First-principles data

With DFT (PBEsol), we obtain for Zn2Cd2SeTe3 (C2) (on the lattice of Zn2Cd2STe3) a lowest q = 0 optical phonon frequency ν<sub>opt</sub> (minus sign if imaginary) of 37.83 cm-1.

With r2SCAN meta-GGA, we obtain for monoclinic Mg<sub>3</sub>CdO<sub>4</sub> (C2/m, No. 12) a directional harmonic mean hole mass ⟨1/m<sub>h</sub>*⟩⁻¹ of 1.232 m_0.

Calculations on A15 Ta3Au (Pm-3n) (+1% biaxial strain in the (001) plane) with DFT (PBEsol) (remark: without LO-TO splitting) yield a highest Γ-point phonon frequency of 210 cm-1.

With HSE06 hybrid DFT, we obtain for Ti2NbGe6 (C222) a mean atomic volume of 15.7 Å³ per atom.